Simulation summary

HSE06 hybrid DFT predicts that the Mg–Zn complex (Mg_Ga–Zn_Ga) in GaN (gallium nitride) (net spin moment: 2 μB for charge 0, 1 μB for charge -1) (remark: depends on the cell's size; from an extrapolated curve; such barriers missed their lab check, and real ones can be far lower) has a classical hole capture barrier at charge -1 from the configuration coordinate diagram of 0.00 eV.

rev-vdW-DF2//r²SCAN+rVV10 gives the etch step (*Si)2SiF2 + Br(g) → (*Si)SiBrF2 + *Si• (Br• breaking the Si-Si back bond; once the site has reacted with 1 F2) on Si(100)-(2×1), with one F on each dimer atom (1.18 nm² cell) (remark: not checked against measurements; without the halogen atom's spin-orbit coupling) a lowest reaction energy found among the sites, separated reactants to product of -1.45 eV.

ωB97M-V/SMD//B3LYP-D4 predicts that the third transition state in the aqueous cleavage of the Si-N bond of SiCl(OH)2-NHSiH3 (a cluster model of nitride with leftover Cl) by HO2⁻ (keeping its O-O bond) (3 further explicit waters, etchant at 1 mol/L, associative path; at this point: H transfer) has a Wiberg bond index of the Si–N bond to the leaving group of 0.40, a charge of the central Si in Knizia's intrinsic atomic orbital scheme of 1.69 e and an IAO charge on the leaving N of -0.93 e.

ωB97X-D3(BJ) predicts that gaseous Ru(NH2)(hfac)(CO)2⁻ (doublet, anion of: amidodicarbonyl(hexafluoroacetylacetonato)ruthenium) has an O-Ru-O bond angle of 82 °.

HISS gives interstitial O near the interface of HfO2 on Si(001) (0.9 Å into the amorphous HfO2 from interface 2, the lower (001) face of Si against HfO2, bonded to 1 Hf + 1 Si at charge 0, bonded to 1 Hf + 1 Si at charge -2) (remark: one site in one model; shallow levels aren't counted; the defect moves or rebonds away from this site) a stable charge state throughout the Si band gap of 0.00 e.

r²SCAN+rVV10 predicts that a 2-atom Zn cluster on β-Si3N4(10-10) with 4.5 NH2 and 4.5 NH per nm² (lowest flat-lying form) has a r_min(Zn-Zn) within the cluster of 2.82 Å, a shortest distance to a surface H atom of 2.66 Å, an overall charge state of the cluster from Bader charge analysis of 0.04 e, a sum of the Hirshfeld spin moments of the cluster atoms of 0.0 Bohr magnetons and an adhesion energy of the cluster to the support, without cluster relaxation energy (positive = attractive) of 0.55 eV.

HSE06 (relaxed in HSE06) gives interstitial H in a non-crystalline In-Ga-Sn mixed oxide (In:Ga:Sn = 1:1:1 by moles of metal) (remark: a learned potential made the glass; not checked against measurements; some of its traps are shallow in r2SCAN, and may ionise in a larger cell) a standard deviation σ across sites of the energy of H bound as O–H beside two trapped electrons with respect to hydridic H, both at charge -1 of 0.22 eV.

r²SCAN on HSE06 geometries predicts that In on Hf's site next to In on Hf's site in monoclinic HfO2 (P21/c) (charge -1, spin 1/2, about C1 symmetry, nucleus: O with 2 Hf at 2.01 to 2.13 Å and 1 In at 2.11 Å, 2.78 Å from the atom with the most spin) (remark: this charge is never the stable one; in a test radical the isotropic part was over 25% off the all-electron value) has an isotropic ¹⁷O HFCC of -13.1 MHz and a uniaxial hyperfine constant b of the oxygen-17 nucleus (A∥ = a + 2b) of -10.8 MHz.

HSE06 hybrid DFT gives P21/c HfO₂ co-doped with 3.12% Y on the cation sublattice and 1.56% H on the anion sublattice (fully relaxed Hf₃₁YO₆₃H supercell, one special quasi-random structure) (remark: not checked against measurements) a shortest cell edge in the pseudocubic setting of 5.137 Å, a median of the three pseudocubic lattice parameters of 5.177 Å and a length of the longest pseudocubic cell edge of 5.309 Å.

RPBE ΔSCF on r²SCAN+rVV10 geometries predicts that a C atom (bonded to H, 2 C and Co; one of 3 alike) of intact adsorbed CoCp2 on adsorbate-free Rh(111) (at a coverage of 1.01/nm²) (remark: not checked against measurements; partly dissociated, with a bond stretched by over 18%; includes a rearrangement of the slab) has an EB(C 1s) + Φ(adsorbate-free surface) − EB(C 1s of C bonded to 4 H in gas-phase CH₄) of -1.50 eV.

DD-PBE0 on HSE06 geometries predicts that Ga on Al's site next to Si on Al's site in θ-Al2O3 (C2/m) (charge 0, spin 1/2, on the Al site with 4 O at a mean 1.77 Å and the Al site with 4 O at a mean 1.77 Å, about C1 symmetry, nucleus: Al with 6 O at 1.80 to 2.02 Å, 3.28 Å from the atom with the most spin) (remark: this charge is never the stable one) has a ²⁷Al CQ of -6.99 MHz and a spin density integrated over the atom's Voronoi cell of 0.015 electrons.

ωB97M-V/SMD//B3LYP-D4 predicts that the aqueous cleavage of the Ga-P bond of Ga(OH)2(H2O)-PH2 (a cluster model of GaP) by HF (3 further explicit waters, etchant at 1 mol/L, direct path with no adduct) (remark: this method missed its lab check; includes the metal's uptake of water; the metal may hold too few waters) has an electronic energy of the pre-reaction complex with respect to the separated reactants of -66.5 kJ/mol, a H-transfer TS1 electronic energy relative to the reactant asymptote of -1.4 kJ/mol, an electronic energy of the intermediate relative to the separated reactants (with the bond whole and no new group other than water on the metal) of -46.5 kJ/mol, an electronic energy of the second transition state relative to the separated reactants (Ga-F forms, Ga-P breaks and H transfer) of -17.3 kJ/mol and an electronic energy of the product complex relative to the isolated reactants of -74.6 kJ/mol.